Relaxed structures from a DFT study of interstitial Cu at the perfect screw dislocation in InP (F-43m)

They can include metastable forms and reference structures, such as a clean host or a free molecule. Learned potentials proposed many of the starting structures, and made any amorphous part.

The defect in the dipole's cell (CuIn288P288, charge +1), relaxed in r2SCAN:
577
Lattice="22.1075 -20.4519 2.0873 21.4886 20.4519 -2.0897 0 0 16.707" pbc="T T T"
In 31.318 10.649 -1.018
P 14.398 9.724 -0.801
P 28.896 9.847 -0.792
In 14.391 7.166 -0.706
P 26.489 6.429 -0.599
P 21.649 9.804 -0.568
In 16.806 10.588 -0.636
In 24.058 10.677 -0.609
P 16.806 13.145 -0.604
In 26.462 14.109 -0.636
P 19.251 6.376 -0.543
In 21.657 7.248 -0.52
P 24.052 13.235 -0.538
In 19.211 14.019 -0.509
In 19.28 3.824 -0.383
P 19.192 16.574 -0.345
In 21.591 17.46 -0.324
In 42.39 0.419 0.028
P 21.506 20.006 -0.022
In 6.026 0.499 0.106
In 31.259 0.556 0.22
P 26.747 -3.801 0.412
In 14.697 -3.073 0.411
P 5.919 3.037 0.415
In 29.156 -2.925 0.513
In 37.417 3.76 0.458
P 35.016 2.839 0.647
P 12.347 -4.046 0.738
In 8.328 3.849 0.678
In 12.284 -6.562 0.82
P 8.329 6.416 0.783
P 31.63 -7.218 0.861
In 32.544 7.246 0.938
P 10.749 9.776 1.019
P 32.55 9.802 1.036
In 10.747 7.21 1.131
P 9.837 -7.247 1.186
In 34.028 -6.379 1.237
In 13.173 10.582 1.249
P 33.995 -3.784 1.339
In 30.114 3.968 1.342
P 30.111 6.498 1.261
In 27.691 10.703 1.329
P 13.231 2.891 1.378
P 15.616 6.34 1.419
P 27.697 13.264 1.417
P 11.15 -0.613 1.519
In 18.026 7.201 1.53
In 25.278 7.284 1.494
P 18.02 9.759 1.467
P 25.279 9.841 1.467
In 20.428 10.63 1.523
In 15.584 13.995 1.469
P 4.946 -3.785 1.645
In 36.435 -3.038 1.638
In 7.343 -2.875 1.565
P 27.737 3.017 1.637
In 15.628 3.78 1.582
P 22.874 6.406 1.575
P 20.42 13.187 1.578
In 22.826 14.061 1.57
P 20.492 2.966 1.737
In 22.889 3.851 1.73
P 22.795 16.614 1.747
P 36.272 -0.49 1.987
In 13.458 0.383 2.002
In 27.698 0.454 1.974
P 18.195 -0.466 2.109
P 25.329 -0.419 2.059
In 20.585 0.422 2.056
In 38.709 0.387 2.092
In 2.394 0.457 2.083
P 7.24 -0.354 2.172
P 20.81 -17.486 2.404
In 23.213 -16.597 2.412
P 23.096 -3.837 2.39
In 18.279 -3.015 2.384
In 25.495 -2.953 2.446
P 15.881 -3.893 2.525
P 38.658 2.925 2.503
In 4.722 3.878 2.521
P 23.183 -14.043 2.564
In 18.335 -13.255 2.607
In 25.591 -13.175 2.644
In 20.736 -9.823 2.614
P 20.725 -7.266 2.558
In 23.13 -6.391 2.567
P 15.922 -14.131 2.714
P 18.327 -10.698 2.668
P 25.588 -10.614 2.671
P 28.001 -7.179 2.722
In 15.893 -6.446 2.665
P 30.459 -3.757 2.708
In 11.037 -3.018 2.697
In 27.996 -9.74 2.814
P 9.554 3.126 2.839
In 33.783 3.783 2.842
In 13.487 -9.852 2.888
P 13.489 -7.3 2.922
In 30.422 -6.334 2.907
P 33.784 6.348 2.959
In 9.487 0.59 3.089
In 31.272 0.596 3.155
In 31.327 10.678 3.162
P 35.287 -7.312 3.299
In 8.626 -6.328 3.319
P 11.984 6.347 3.271
P 31.351 3.129 3.4
In 11.989 3.775 3.392
In 28.898 7.301 3.393
P 14.383 9.761 3.385
P 28.907 9.856 3.397
P 8.664 -3.756 3.517
In 32.831 -3.026 3.522
In 14.394 7.196 3.476
In 16.799 10.601 3.539
In 26.461 14.097 3.537
P 19.243 6.357 3.636
P 26.494 6.44 3.577
P 21.647 9.794 3.609
In 24.055 10.667 3.569
P 16.793 13.161 3.57
P 24.052 13.224 3.638
P 37.685 -3.899 3.696
P 16.853 2.921 3.719
In 26.51 3.887 3.706
In 21.649 7.236 3.656
In 19.202 14.029 3.669
In 3.707 -2.951 3.78
In 40.085 -3.02 3.837
P 24.114 3.006 3.831
In 19.261 3.8 3.799
P 19.173 16.586 3.834
In 21.575 17.47 3.859
P 40.008 -0.47 4.113
P 29.027 -0.359 4.051
In 16.891 0.384 4.134
In 24.169 0.46 4.131
P 14.454 -0.486 4.248
P 3.54 -0.416 4.163
P 21.797 -0.444 4.156
In 35.266 0.381 4.222
In 42.401 0.42 4.163
In 5.911 0.457 4.247
P 21.471 20.017 4.163
P 24.429 -17.45 4.48
In 19.581 -16.646 4.515
P 19.494 -3.873 4.481
In 21.89 -2.989 4.458
In 19.518 -6.426 4.644
P 26.736 -3.785 4.582
In 14.632 -3.031 4.587
P 5.945 3.02 4.595
In 37.44 3.785 4.641
P 19.555 -14.089 4.678
P 26.803 -14.019 4.738
In 21.965 -13.209 4.658
P 21.955 -10.652 4.704
In 24.366 -9.779 4.746
P 17.115 -7.301 4.738
P 24.357 -7.219 4.675
In 29.131 -2.881 4.657
P 32.954 -0.615 4.695
In 14.713 -13.275 4.839
In 17.121 -9.854 4.771
In 26.766 -6.345 4.776
P 35.042 2.89 4.84
In 29.211 -13.17 4.925
P 14.715 -10.724 4.929
P 29.208 -10.614 4.918
P 12.192 -3.776 4.887
In 8.327 3.965 4.9
P 31.634 -7.251 5.037
In 12.23 -6.368 4.989
P 8.316 6.498 4.974
In 32.543 7.223 5.091
In 31.628 -9.812 5.152
P 10.751 9.792 5.199
P 32.547 9.784 5.202
In 10.754 7.228 5.307
P 9.832 -7.21 5.369
In 34.082 -6.573 5.399
P 30.126 6.427 5.448
P 34.147 -4.052 5.477
In 30.111 3.867 5.542
In 13.172 10.591 5.467
In 27.681 10.7 5.507
P 13.213 2.828 5.59
P 15.608 6.316 5.591
P 18.018 9.755 5.637
P 25.274 9.831 5.647
P 27.678 13.254 5.6
In 7.367 -2.921 5.716
In 18.018 7.193 5.704
In 25.276 7.274 5.674
In 20.427 10.629 5.695
P 20.424 13.189 5.747
In 15.585 13.982 5.663
In 22.833 14.067 5.742
P 4.955 -3.802 5.815
In 36.499 -3.083 5.808
P 27.711 3.043 5.812
In 15.613 3.75 5.769
P 22.871 6.406 5.752
P 20.499 2.967 5.911
In 22.898 3.853 5.904
P 22.809 16.623 5.912
In 9.462 0.553 6.04
In 27.782 0.502 6.092
P 18.189 -0.479 6.205
P 36.574 -0.538 6.177
P 25.395 -0.399 6.232
In 20.569 0.419 6.194
P 7.123 -0.415 6.299
In 38.909 0.4 6.266
In 2.377 0.456 6.295
In 13.353 0.345 6.435
In 18.264 -3.022 6.542
P 20.811 -17.488 6.572
In 23.212 -16.604 6.581
P 23.109 -3.828 6.577
In 25.507 -2.937 6.629
P 23.185 -14.049 6.737
P 20.731 -7.258 6.742
In 23.138 -6.384 6.748
P 15.869 -3.908 6.657
P 38.698 2.927 6.669
In 4.717 3.878 6.673
In 18.342 -13.243 6.785
In 25.592 -13.175 6.821
P 25.582 -10.619 6.846
In 20.742 -9.815 6.794
In 15.888 -6.461 6.823
P 30.406 -3.801 6.844
P 15.932 -14.112 6.902
P 18.333 -10.687 6.852
P 27.985 -7.206 6.891
P 32.961 -0.631 6.949
In 13.48 -9.86 7.021
In 27.995 -9.766 6.985
P 13.476 -7.305 7.018
P 9.543 2.988 6.968
In 33.76 3.789 7.007
In 30.399 -6.363 7.067
In 11.042 -3.127 7.13
P 33.77 6.351 7.133
In 31.319 10.65 7.332
In 32.834 -3.15 7.437
P 11.969 6.341 7.443
In 8.604 -6.348 7.512
In 11.94 3.775 7.544
In 28.895 7.291 7.547
P 35.277 -7.302 7.555
P 11.15 -0.612 7.612
P 31.357 2.998 7.597
P 14.399 9.722 7.559
P 28.899 9.841 7.567
P 8.613 -3.792 7.732
In 14.392 7.165 7.65
In 16.806 10.587 7.718
In 24.058 10.677 7.745
In 26.462 14.109 7.719
P 19.251 6.376 7.812
P 26.494 6.429 7.758
In 21.657 7.248 7.834
P 21.649 9.805 7.787
P 16.806 13.146 7.751
P 24.052 13.235 7.816
In 19.212 14.019 7.845
P 37.679 -3.915 7.911
In 3.723 -2.937 7.947
P 16.885 2.934 7.9
In 26.514 3.876 7.917
In 40.076 -3.03 8.032
P 24.112 3.004 8.013
In 19.28 3.824 7.972
P 19.192 16.574 8.008
In 21.591 17.46 8.03
In 35.156 0.344 8.13
P 3.626 -0.398 8.338
P 21.761 -0.436 8.323
P 28.872 -0.427 8.253
In 17.098 0.406 8.307
In 24.149 0.456 8.278
P 21.504 20.007 8.329
P 14.768 -0.533 8.4
P 40.008 -0.484 8.362
In 42.39 0.419 8.376
In 31.201 0.547 8.388
In 6.027 0.5 8.46
In 21.872 -2.982 8.63
P 24.421 -17.447 8.659
In 19.605 -16.629 8.691
P 19.472 -3.865 8.653
In 21.974 -13.206 8.832
In 19.505 -6.42 8.819
P 26.739 -3.804 8.762
In 14.698 -3.073 8.765
In 29.147 -2.933 8.85
P 5.919 3.038 8.77
In 37.435 3.76 8.786
P 19.567 -14.079 8.852
P 26.806 -14.016 8.916
P 21.961 -10.651 8.881
In 17.107 -9.847 8.948
In 24.369 -9.782 8.925
P 17.097 -7.289 8.917
P 24.358 -7.225 8.854
In 14.701 -13.253 9.012
In 26.766 -6.36 8.951
P 35.031 2.834 8.96
In 8.328 3.85 9.032
In 29.209 -13.146 9.135
P 14.689 -10.692 9.105
P 29.213 -10.59 9.108
P 12.347 -4.045 9.092
P 8.33 6.418 9.137
P 31.63 -7.215 9.212
In 12.285 -6.562 9.173
In 31.64 -9.788 9.335
In 32.551 7.242 9.265
P 10.749 9.78 9.372
P 32.551 9.797 9.384
P 9.837 -7.246 9.539
In 10.747 7.212 9.485
In 34.028 -6.378 9.585
P 30.127 6.476 9.623
In 13.172 10.589 9.604
P 33.997 -3.774 9.676
P 13.231 2.891 9.732
In 30.142 3.942 9.67
In 27.691 10.702 9.683
P 15.616 6.339 9.774
In 25.278 7.284 9.848
P 18.02 9.76 9.822
P 25.279 9.84 9.821
P 27.697 13.264 9.771
In 15.585 13.995 9.824
In 7.343 -2.875 9.919
P 11.15 -0.613 9.874
In 15.627 3.78 9.936
P 22.874 6.406 9.929
In 18.025 7.202 9.884
In 20.428 10.631 9.876
P 20.419 13.188 9.932
In 22.826 14.062 9.924
P 4.945 -3.784 9.999
In 36.445 -3.054 9.981
P 27.759 3.014 9.998
P 20.495 2.966 10.091
In 22.892 3.851 10.085
P 22.794 16.615 10.101
P 36.286 -0.501 10.298
In 27.673 0.451 10.321
P 25.312 -0.423 10.411
In 13.458 0.383 10.356
In 20.588 0.422 10.414
In 38.725 0.379 10.431
In 2.393 0.457 10.436
P 18.198 -0.466 10.464
P 7.239 -0.354 10.526
P 23.094 -3.839 10.743
In 18.28 -3.015 10.739
P 20.812 -17.486 10.757
In 23.215 -16.597 10.766
In 25.493 -2.957 10.8
P 38.654 2.917 10.845
P 23.183 -14.043 10.918
P 20.724 -7.267 10.912
In 23.129 -6.392 10.921
P 15.882 -3.893 10.879
In 4.722 3.879 10.875
In 18.337 -13.255 10.956
In 25.592 -13.174 10.998
P 18.327 -10.698 11.02
P 25.589 -10.613 11.025
In 20.737 -9.823 10.967
In 15.893 -6.447 11.018
P 15.923 -14.133 11.06
P 28.001 -7.177 11.076
P 30.446 -3.751 11.059
In 11.037 -3.018 11.051
In 33.846 3.843 11.11
In 13.487 -9.853 11.238
In 27.998 -9.739 11.168
P 9.554 3.126 11.192
P 13.489 -7.301 11.276
In 30.424 -6.337 11.26
In 31.164 0.461 11.311
P 33.784 6.378 11.309
In 9.487 0.591 11.442
In 31.327 10.674 11.511
P 11.984 6.349 11.624
P 35.284 -7.302 11.654
In 8.626 -6.329 11.673
In 11.989 3.776 11.745
In 28.899 7.293 11.745
P 14.382 9.765 11.738
P 28.908 9.849 11.748
P 31.38 3.074 11.779
In 14.393 7.199 11.829
P 8.664 -3.756 11.87
In 32.818 -3.038 11.852
P 26.494 6.437 11.93
In 16.799 10.603 11.894
In 24.054 10.668 11.922
P 16.792 13.164 11.926
In 26.46 14.098 11.889
P 19.242 6.357 11.989
In 21.648 7.237 12.009
P 21.646 9.794 11.962
P 24.051 13.224 11.991
In 19.201 14.03 12.024
P 37.684 -3.897 12.052
In 3.707 -2.95 12.133
P 16.852 2.92 12.072
In 26.514 3.885 12.063
In 40.087 -3.023 12.191
P 24.118 3.004 12.184
In 19.26 3.8 12.151
P 19.171 16.587 12.19
In 21.574 17.471 12.213
P 28.994 -0.381 12.404
P 40.008 -0.471 12.464
P 3.538 -0.416 12.516
P 21.804 -0.443 12.513
In 16.892 0.383 12.489
In 42.403 0.419 12.516
In 24.178 0.459 12.497
P 21.468 20.017 12.518
P 14.454 -0.487 12.602
In 35.373 0.298 12.567
In 5.91 0.457 12.601
P 24.428 -17.45 12.835
P 19.495 -3.873 12.835
In 21.891 -2.989 12.814
Cu 33.007 1.713 12.793
In 19.583 -16.646 12.868
P 26.728 -3.792 12.938
In 14.632 -3.032 12.94
P 5.945 3.02 12.948
P 19.552 -14.091 13.031
In 21.963 -13.211 13.012
P 24.354 -7.222 13.029
In 19.519 -6.426 12.998
In 29.124 -2.9 13.026
In 37.473 3.777 12.992
P 26.803 -14.018 13.092
P 21.953 -10.654 13.058
In 17.123 -9.853 13.123
In 24.364 -9.782 13.1
P 17.115 -7.3 13.091
In 26.763 -6.351 13.132
P 32.969 -0.57 13.137
In 14.726 -13.27 13.183
P 12.192 -3.777 13.241
P 35.005 2.901 13.211
In 29.212 -13.168 13.279
P 14.717 -10.722 13.282
P 29.209 -10.611 13.273
In 12.23 -6.369 13.342
In 8.328 3.966 13.254
P 8.316 6.499 13.327
P 31.633 -7.244 13.392
In 31.63 -9.808 13.507
In 32.532 7.224 13.457
P 10.751 9.794 13.552
P 32.545 9.784 13.555
P 9.832 -7.214 13.721
In 34.075 -6.547 13.747
In 10.755 7.229 13.66
P 34.133 -4.012 13.828
P 30.122 6.414 13.799
In 13.169 10.602 13.815
P 13.213 2.828 13.943
In 30.105 3.854 13.92
P 15.608 6.316 13.943
In 27.679 10.702 13.856
In 25.273 7.274 14.026
P 18.018 9.755 13.989
P 25.273 9.831 13.998
In 20.427 10.63 14.049
P 27.678 13.255 13.951
In 15.583 13.987 14.019
In 7.367 -2.922 14.069
In 15.612 3.75 14.121
P 22.869 6.405 14.104
In 18.017 7.194 14.057
P 20.424 13.189 14.1
In 22.832 14.067 14.095
P 4.954 -3.801 14.168
In 36.505 -3.082 14.168
P 27.706 3.035 14.17
P 20.497 2.965 14.262
In 22.895 3.852 14.254
P 22.809 16.623 14.266
In 9.462 0.553 14.393
In 27.814 0.502 14.486
P 18.191 -0.48 14.559
P 36.594 -0.54 14.578
P 25.418 -0.399 14.593
In 20.572 0.418 14.55
In 38.93 0.398 14.628
In 2.376 0.456 14.649
P 7.123 -0.415 14.652
In 13.353 0.345 14.788
P 20.806 -17.489 14.929
In 23.209 -16.604 14.936
P 23.111 -3.828 14.932
In 18.264 -3.023 14.896
P 15.869 -3.909 15.01
In 25.51 -2.938 14.99
P 38.685 2.921 15.038
In 4.717 3.877 15.026
P 23.183 -14.05 15.091
In 18.337 -13.249 15.139
In 20.739 -9.818 15.148
P 20.73 -7.261 15.096
In 23.138 -6.385 15.103
In 25.591 -13.176 15.175
P 18.329 -10.692 15.206
P 25.582 -10.619 15.2
P 27.985 -7.206 15.247
In 15.888 -6.462 15.177
P 30.408 -3.798 15.208
P 15.919 -14.123 15.256
In 27.995 -9.766 15.34
P 9.543 2.988 15.321
In 13.48 -9.862 15.376
P 13.475 -7.306 15.371
In 30.399 -6.361 15.427
P 32.97 -0.611 15.388
In 33.719 3.822 15.442
In 11.041 -3.127 15.483
P 33.764 6.374 15.501
In 32.833 -3.139 15.816
P 11.969 6.341 15.795
P 35.271 -7.287 15.902
In 8.605 -6.35 15.864
In 11.941 3.775 15.897
In 28.888 7.298 15.894
P 11.149 -0.612 15.964
P 31.333 2.988 15.977
P 8.613 -3.793 16.084
P 37.674 -3.91 16.276
In 3.723 -2.937 16.3
P 16.884 2.935 16.253
In 26.5 3.875 16.27
In 40.073 -3.027 16.389
P 24.102 3.001 16.362
In 35.163 0.358 16.531
P 28.926 -0.415 16.634
In 24.159 0.453 16.636
P 40.008 -0.482 16.732
P 3.626 -0.398 16.692
P 21.767 -0.436 16.677
In 17.097 0.407 16.659
P 14.767 -0.533 16.752
P 24.42 -17.447 17.012
In 19.599 -16.629 17.048
P 19.473 -3.865 17.007
In 21.873 -2.982 16.984
P 19.563 -14.08 17.208
In 21.972 -13.207 17.186
P 21.959 -10.652 17.234
P 24.359 -7.225 17.208
In 19.506 -6.42 17.174
P 26.806 -14.017 17.269
In 17.107 -9.847 17.303
In 24.368 -9.782 17.278
P 17.097 -7.29 17.27
In 26.767 -6.357 17.307
In 14.7 -13.253 17.377
In 29.208 -13.147 17.489
P 14.689 -10.693 17.459
P 29.213 -10.591 17.462
In 31.639 -9.789 17.689
